r²SCAN with HSE06 band edges run on crystalline Mo3Pt–ZrO2 interface, interfacial oxygen 7 nm⁻² (remark: a learned potential made the glass; doubtful) finished: p-type SBH = 3.291 eV
r²SCAN+rVV10 with HSE06 band edges run on P6_3/mmc ScAl3C3(0001) deposited on P6_3mc ZnO(0001)A finished: hole barrier from ScAl3C3 into ZnO = 2.42 eV, electron barrier from ZnO into ScAl3C3 = 0.63 eV
r²SCAN+rVV10 run on I-42d ZnSnAs2(110) deposited on Fd-3m Ge(110) (remark: not checked against measurements) finished: hole barrier from ZnSnAs2 into Ge = -0.43 eV, electron barrier from Ge into ZnSnAs2 = -0.52 eV
r²SCAN+rVV10 run on I-42d CuInTe2(110) on a F-43m GaN(110) substrate finished: separation work = 1.01 J/m², shortest distance across the interface = 1.99 Å, dipole potential step across the interface = 0.04 eV
r²SCAN+rVV10 run on Cmcm HfSi2(010) on a Fm-3m BaSe(100) substrate finished: shortest distance across the interface = 2.46 Å, dipole potential step across the interface = 2.02 eV
r²SCAN+rVV10 run on ZnPS3/PbI2 van der Waals heterostructure finished: E_bind = 10.45 meV Å⁻², interfacial distance = 3.613 Å, interlayer dipole step = -0.003 eV
r²SCAN+rVV10 with HSE06 band edges run on R-3c Al2O3(01-12) deposited on Cmcm CaSO4(010) finished: hole barrier from Al2O3 into CaSO4 = 0.54 eV, electron barrier from CaSO4 into Al2O3 = 0.52 eV
r²SCAN+rVV10 run on Pm-3m Ba3SnO(111) on a P2_1/c BaO2H2(001) substrate (remark: this method failed a lab check: work of separation) finished: separation work = 1.04 J/m²